Compound & Case & Theory & Remark & Titanium 2p3/2 electron binding energy below the Fermi level after calibration against a single experimental peak [eV] \\
\hline
O-terminated TiN(111) (1 ML of O on the sites of the next N layer, with H on one third of the O atoms) & surface Ti atom (bonded to 3 O, and to O and N of the adsorbate; 0.8 Å above the adsorbate-free surface's top heavy atom) beside intact adsorbed NO, adsorbed at a surface density of 1.08 × 10¹⁴ per cm² & r2SCAN ΔSCF on r2SCAN+rVV10 geometries & its lab check passed, but had no case like this; an idealized termination; its calibration, in a metal, may not carry over; a bond of the surface opens & 456.07 \\